rhombohedral perovskite LaAlO3, Ca_La-Hf_Al pair, most favourable atomic arrangement for each defect charge / DD-r2SCAN (remark: rough, as the host's stress is far from linear; depends on the cell's size; not checked against measurements) / V_rel (q = 0) 12.9 Å^3 / strain derivative of the formation energy in charge state 0 under tensile biaxial strain in the (001) plane -119 meV/% / strain sensitivity of the defect formation energy under [100] uniaxial tensile stress, signed minimum over orientations (q = 0) -59 meV/% / strain sensitivity of the defect formation energy under [100] uniaxial tensile stress, signed maximum over orientations (q = 0) 5 meV/%